First-principles data

1. tetragonal Au1 Sn1 Sr2 [P4/mmm, no. 123]: r2SCAN intensity reflection coefficient at 450 nm 46 %, intensity reflection coefficient at 550 nm 52 %, intensity reflection coefficient at 633 nm 56 %, intensity reflection coefficient at 650 nm 58 %
2. orthorhombic Ga2 Pt3 Sb1 [Cmcm, no. 63]: r2SCAN intensity reflection coefficient at 450 nm 53 %, intensity reflection coefficient at 550 nm 53 %, intensity reflection coefficient at 633 nm 57 %, intensity reflection coefficient at 650 nm 58 %
3. orthorhombic In1 Y6 Zn5 [Immm, no. 71]: r2SCAN intensity reflection coefficient at 450 nm 51 %, intensity reflection coefficient at 550 nm 51 %, intensity reflection coefficient at 633 nm 51 %, intensity reflection coefficient at 650 nm 51 %
4. hexagonal In6 Pd4 Sr1 [P-6m2, no. 187]: r2SCAN intensity reflection coefficient at 450 nm 55 %, intensity reflection coefficient at 550 nm 69 %, intensity reflection coefficient at 633 nm 73 %, intensity reflection coefficient at 650 nm 73 %
5. orthorhombic Nb1 Sc5 [Cmmm, no. 65]: r2SCAN intensity reflection coefficient at 450 nm 48 %, intensity reflection coefficient at 550 nm 53 %, intensity reflection coefficient at 633 nm 55 %, intensity reflection coefficient at 650 nm 56 %
6. tetragonal Al4 La2 Pd1 Zn3 [P-4m2, no. 115]: r2SCAN intensity reflection coefficient at 450 nm 54 %, intensity reflection coefficient at 550 nm 57 %, intensity reflection coefficient at 633 nm 58 %, intensity reflection coefficient at 650 nm 57 %
7. Li7In2 [P-3m1]: r2SCAN intensity reflection coefficient at 450 nm 28 %, intensity reflection coefficient at 550 nm 73 %, intensity reflection coefficient at 633 nm 81 %, intensity reflection coefficient at 650 nm 82 %
8. hexagonal N2 P1 Ti4 Zn1 [P-6m2, no. 187]: r2SCAN intensity reflection coefficient at 450 nm 54 %, intensity reflection coefficient at 550 nm 50 %, intensity reflection coefficient at 633 nm 50 %, intensity reflection coefficient at 650 nm 51 %
9. tetragonal B2 Mo1 Ru5 Y2 [P4/mbm, no. 127]: r2SCAN intensity reflection coefficient at 450 nm 58 %, intensity reflection coefficient at 550 nm 58 %, intensity reflection coefficient at 633 nm 56 %, intensity reflection coefficient at 650 nm 55 %
10. delta′-LiAl3 [Pm-3m, no. 221]: r2SCAN intensity reflection coefficient at 450 nm 80 %, intensity reflection coefficient at 550 nm 75 %, intensity reflection coefficient at 633 nm 75 %, intensity reflection coefficient at 650 nm 74 %
11. orthorhombic Hf2 Ir1 Si2 [Immm, no. 71]: r2SCAN intensity reflection coefficient at 450 nm 45 %, intensity reflection coefficient at 550 nm 46 %, intensity reflection coefficient at 633 nm 51 %, intensity reflection coefficient at 650 nm 52 %
12. monoclinic Bi4 Ca2 Hf1 Sc1 [P2/m, no. 10]: r2SCAN+rVV10 intensity reflection coefficient at 450 nm 32 %, intensity reflection coefficient at 550 nm 35 %, intensity reflection coefficient at 633 nm 42 %, intensity reflection coefficient at 650 nm 44 %